We ran PBEsol on Ga$_{3}$Sc$_{2}$AlPN$_{5}$ (space group P3, No. 143) and found that its energy of mixing from Ga3Sc2AlN6 and Ga3Sc2AlP6 in the P31m structure is -32.76 meV/atom and its hole mass (harmonic mean over directions) is 0.583 m_e.